Simulation summary

Calculations on the aqueous equilibrium [Cr(H2O)6]³⁺ + C10H12N2O8⁴⁻ ⇌ [Cr(C10H12N2O8)]⁻ + 6 H2O (ligand, in any protonation state: ethylenediaminetetraacetate) with r2SCAN-D4/SMD//B3LYP-D4 with no outer waters (remark: the same calculation in ωB97M-V/SMD missed its lab check; the method's mean absolute error on like measurements is 10.1 log units) yield a lg K for complex formation at 25 °C of 72.7.

Calculations on a substitutional C impurity at the S site adjacent to a substitutional C impurity at the S site (C_S–C_S) in tungstenite (tungsten disulfide) (space group #194) (2H polytype, at the measured lattice, charge 0, D3h symmetry, local vibrational mode: the 5th highest of 5, mostly of atoms other than the defect's C and C, in a phonon gap) with r2SCAN (remark: its lab check passed, but had no case like this) yield a harmonic vibrational frequency shift on substituting ¹³C for both ¹²C atoms of the defect of -0.3 cm⁻¹.

With r2SCAN, we obtain for an unsupported nanowire of diameter 0.86 nm with its axis along [0001], made of Cu2Al3 (space group #164) (20 atoms per repeat, as Al12Cu8) (remark: not checked against measurements) an excess energy with respect to bulk at 0 K of 0.601 eV atom⁻¹ and an energy relative to bulk, normalised to the nominal surface area (T = 0 K) of 1.43 J/m^2.

Calculations on an isolated 0.65 nm thick (0001) slab of osmium (Os) (space group #194) (3 atomic layers, with 7.7 H atoms/nm² adsorbed in an ordered layer on the top face, 300 K, current along [1-100]) with PBEsol on rescaled r2SCAN geometries (remark: not checked against measurements) yield a ballistic conductance normalised to width of 11.2 G₀/nm, an area-normalized ballistic conductance of 1.34 ×10¹⁵ S/m², a ballistic conductance per area normalized to the bulk value of 1.18, a σ/σ_bulk (same constant τ) of 0.929 and a ballistic conductance relative to the clean film along the same crystal direction of 0.909.

Calculations on a C atom (in C2H6N; bonded to 3 H and N; one of 2 alike) of the adsorbed product of the step SiMe3(NMe2) → SiMe3* + NMe2* on bare Rh(111) (coverage 1.01 per nm²) with r2SCAN+rVV10 (remark: the product may have lower forms) yield a distance from C to its nearest bonded H neighbour of 1.10 Å, a maximum C–H bond length of 1.11 Å, a r(C-N) of 1.47 Å and a height z (z = 0 at the top heavy atom of the adsorbate-free surface) of 2.6 Å.

Calculations on a single sulfur adatom on the bare NiSi(010) surface indexed in the Pnma setting with b as the smallest lattice parameter with RPBE (remark: not checked against measurements; probably depends on the cell's size; the thin slab distorts; the surface is metastable, as it has a lower form) yield an energy change on adsorbing an isolated atom on the surface (negative if bound) of -4.364 eV.

Calculations on gaseous RuH(hfac)(CO)2 (name: dicarbonyl(hexafluoroacetylacetonato)hydridoruthenium) with ωB97X-D3(BJ) yield a widest angle at ruthenium between Ru–C and Ru–O bonds of 178 degrees, a H–Ru–O angle of 97 degrees and a bond angle ∠(O–Ru–O) of 87 degrees.

Calculations on a shorted capacitor of polar (Pca21) Hf0.5Zr0.5O2 (001) between W(110) electrodes (8 cation planes thick, ordered alloy, bcc W strained to fit the film, abrupt single-domain model, polarization counted from cubic fluorite, polarized from bottom to top, with one added H atom in the bottom electrode, one per 79 Å², neutral cell, planes counted from the interface that the polarization points away from) with r2SCAN+rVV10 (remark: not checked against measurements) yield a g(E_F) for cation layer 1 of 0.098 per eV per cation, a g(E_F) for cation layer 2 of 0.0057 per eV per cation, a g(E_F) for cation layer 3 of 0.00030 per eV per cation, a g(E_F) for cation layer 4 of 2.3e-05 per eV per cation, a g(E_F) for cation layer 5 of 5.1e-05 per eV per cation and a g(E_F) for cation layer 6 of 0.00061 per eV per cation.

With HSE06 on r2SCAN geometries, we obtain for an In atom (neighbours O at 2.07, 2.10, 2.12, 2.13 and 2.14 Å; nearest metal Ga at 3.30 Å; 3.12 Å from the defect) at an O vacancy with one H 2.2 Å away (charge 0; as H on metal; the missing O was bonded to 3 Ga; the metals nearest to the vacant site are Ga at 1.6 Å, Ga at 1.7 Å, Ga at 2.4 Å, Ga at 3.7 Å and Ga at 3.7 Å) in amorphous indium gallium zinc oxide with an atomic ratio of In:Ga:Zn = 1:4:1 (remark: not checked against measurements; a learned potential made the glass; this method's Ga and In couplings were 30 to 70% too small in two measured radicals; the isotropic part lacks core polarization; this form is never the stable one in HSE06) a Fermi contact term for ¹¹⁵In of -21.6 MHz, a ¹¹⁵In HFCC (smallest-magnitude principal component) of -18.9 MHz, a ¹¹⁵In A-tensor principal value (middle by absolute value) of -22.7 MHz and a ¹¹⁵In A-tensor principal value (largest by absolute value) of -23.3 MHz.

With r2SCAN+rVV10//rev-vdW-DF2, we obtain for the reaction Ti(C6H6)2* → Ti(cyclo[CCHCHCHCHCH])(C6H6)* + H* on Si-terminated C54-TiSi2(111) precovered with 8.8 Cl per nm² (1.82 nm² cell) (remark: the same calculation in rev-vdW-DF2 missed its lab check on clean surfaces' barriers; the layer has a lower arrangement that the search missed; the barrier may be far too high, as the path may not begin at the reactant's lowest pose; the surface itself rearranges; the layer rearranges into a higher form than its reference, and a lower one may exist; may include a further rebuilding of the surface; only an estimate, as no saddle converged; it binds differently on the clean surface) a ΔΔE_TS (covered − clean, each vs. gas phase) of 0.02 eV.

With HISS, we obtain for a tungsten vacancy close to the a-HfO2/ML-WSe2 interface (3.2 Å into the monolayer WSe2 from interface 1, at a site bonded to 6 Se) (remark: one site in one model; the carrier is trapped on other atoms nearby; not converged with the cell's size; the same calculation in HSE06 missed its lab check) a spacing of the (q/q−1) and (q+1/q) charge transition levels, U_eff = ε(q/q−1) − ε(q+1/q), at q = -2 of 0.39 eV.

Calculations on the rearranged defect that began as N on Al's site in RuAl (space group Pm-3m) with RPBE (remark: not checked against measurements; a host atom left its site as it relaxed) yield a defect formation energy relative to the lowest-energy N site at the Ru-rich limit where a native defect becomes spontaneous of 1.42 eV, a defect formation energy relative to the lowest-energy N site at the Al-rich limit where a native defect becomes spontaneous of 2.46 eV and a defect formation energy relative to the lowest-energy N site, with chemical potentials halfway between their extremes of 1.94 eV.

With transition-state theory with Eckart tunneling on PBE0-D3(BJ)//ωB97X-D3(BJ), we obtain for the protonolysis reaction SiF4(g) + HBr(g) → SiBrF3(g) + HF(g) (remark: the same calculation in ωB97M-V missed its lab check on rates) a log₁₀ of the second-order rate constant (cm³ molecule⁻¹ s⁻¹) in the infinite-pressure limit at 100 °C of -33.6, a log₁₀ of the second-order rate constant (cm³ molecule⁻¹ s⁻¹) in the infinite-pressure limit at 200 °C of -29.1, a log₁₀ of the second-order rate constant (cm³ molecule⁻¹ s⁻¹) in the infinite-pressure limit at 300 °C of -26.1 and a log₁₀ of the second-order rate constant (cm³ molecule⁻¹ s⁻¹) in the infinite-pressure limit at 400 °C of -24.0.

With r2SCAN+rVV10//rev-vdW-DF2, we obtain for the reaction MoO2(acac)2* → MoO(acac)2* + O* on Mo(110) precovered with 9.1 NH per nm² (1.75 nm² cell, acac: acetylacetonate) (remark: the same calculation in rev-vdW-DF2 missed its lab check on clean surfaces' barriers; the layer has a lower arrangement that the search missed; the barrier may be too high, as the path starts above the reactants' lowest state; the layer rearranges into a higher form than its reference, and a lower one may exist; it binds differently on the clean surface) a ΔΔE_TS (covered − clean, each vs. gas phase) of 3.34 eV.

With HSE06, we obtain for a substitutional Hg impurity at the Si site (Hg_Si) in alpha-quartz silica (space group #154) (charge +1, spin 3/2, about C1 symmetry, nucleus: O with 1 Si at 1.69 Å and 1 Hg at 1.98 Å, 2.99 Å from the atom with the most spin) (remark: a lower, rearranged state exists; the ground state is unsure) a principal component of A(¹⁷O) with the smallest absolute value of 21.0 MHz, a ¹⁷O A-tensor eigenvalue of intermediate magnitude of 23.1 MHz, an oxygen-17 hyperfine interaction tensor eigenvalue farthest from zero of -91.1 MHz and a core-polarization contribution to the ¹⁷O isotropic hyperfine coupling constant of 32.5 MHz.

With PBEsol on r2SCAN geometries, we obtain for amorphous SnO2 with one added Ni atom (charge +3, Fermi level at mid-gap, mean over cells' lowest sites) (remark: not checked against measurements; a learned potential made the glass) an E_sol vs. bulk Ni of -2.71 eV and a solution energy referenced to the isolated Ni atom of -8.17 eV.

Calculations on Cl interstitial in amorphous In-Ga-O (In:Ga = 1:5) (mean over sites, Fermi level at the conduction band minimum, against ½Cl2) with HISS (remark: a learned potential made the glass; not checked against measurements) yield a defect formation energy, q = -1 of -1.43 eV.

Calculations on Cu/Au(111) (single adatom, 1.5% biaxial compression) with transition-state theory on RPBE with r2SCAN+rVV10's prefactor (remark: not checked against measurements; only a scale, as the barrier is under 3 kT) yield a hopping rate per path in the easiest direction at 100 °C of 1.4e+11 s⁻¹, a hopping rate per path in the easiest direction at 250 °C of 3.2e+11 s⁻¹ and a hopping rate per path in the easiest direction at 400 °C of 5e+11 s⁻¹.

With r2SCAN with HSE06 band edges, we obtain for a substitutional Mn impurity at the Ga site (Mn_Ga) in luzonite Ga0.75Al0.25As (an ordered alloy, in the growth that favours it most, with chemical potentials relative to the elements of -1.03 eV for Mn and -0.9 eV for Ga) (remark: the defect may not keep this charge in a larger cell; not checked against measurements) a charge-state +2 formation energy (E_F at the VB maximum) of 2.05 eV, a charge-state +1 formation energy (E_F at the VB maximum) of 1.54 eV and a charge-state -2 formation energy (E_F at the VB maximum) of 3.98 eV.

With r2SCAN+rVV10, we obtain for one C atom on free-standing monolayer h-BN with a four-atom hole (one B and its three neighbours) (at the transition state for passing through) (remark: bonds of the sheet break open; the top is no saddle, but the path's highest minimum) a computed HOMO–LUMO gap at the Γ point in a periodic sheet of 68 atoms of 1.97 eV.

Calculations on Cl trapped at a vacancy of Al in TiAlN2 (space group I41/amd) with RPBE on rescaled r2SCAN geometries (remark: not checked against measurements; the small cell strains the interstitial, raising its energy; the lone vacancy reconstructs, with one Ti atom moved from its own site to a site of Al) yield a base-10 logarithm of the number of vacancies per host atom needed to bind half of the chlorine atoms at 100 °C of -17.8, a base-10 logarithm of the number of vacancies per host atom needed to bind half of the chlorine atoms at 400 °C of -9.7 and a base-10 logarithm of the number of vacancies per host atom needed to bind half of the chlorine atoms at 800 °C of -5.9.

Calculations on a substitutional Rh impurity at the Zr site (Rh_Zr) in monoclinic zirconia (charge 0, spin 1/2, about C1 symmetry, nucleus: Zr with 7 O at 2.06 to 2.28 Å, 3.41 Å from the atom with the most spin) with HSE06 (remark: hardly checked against measurements for such a metal; the isotropic part is numerically unsure by about 3 MHz; the isotropic part lacks core polarization) yield a ⁹¹Zr principal hyperfine coupling constant of smallest magnitude of -4.59 MHz, a ⁹¹Zr principal hyperfine coupling constant of intermediate magnitude of -4.93 MHz and a ⁹¹Zr principal hyperfine coupling constant of largest magnitude of -7.28 MHz.

With DD-r2SCAN, we obtain for P on C's site next to vanadium (V, which isn't a vacancy) on Si's site in 4H-SiC (space group P63mc) (in its lowest form at each charge) (remark: not checked against measurements) a V_rel (q = +2, E_F = VBM) of 11.6 Å^3, a relaxation volume in charge state +2 with the Fermi level at the conduction band minimum of 12.6 Å^3, a linear strain dependence of the formation energy under in-plane biaxial tension on (001), defect charge +2, Fermi level pinned at the valence band edge of -517 meV/% and a first derivative of the defect formation energy with respect to tensile strain, [100] uniaxial stress, q = +2, Fermi level pinned at the top of the valence band of -206 meV/%.

With binary-encounter-Bethe (BEB) theory on G0W0 levels//ωB97X-D3(BJ), we obtain for gaseous V(NH2)2 (name: diamidovanadium) (remark: not checked against measurements) a total electron-impact ionization cross section at 50 eV of 10.2 Å², a total electron-impact ionization cross section at 70 eV of 10.8 Å², a total electron-impact ionization cross section at 100 eV of 10.6 Å², a total electron-impact ionization cross section at 200 eV of 8.64 Å², a total electron-impact ionization cross section at 500 eV of 5.22 Å² and a total electron-impact ionization cross section at 1000 eV of 3.21 Å².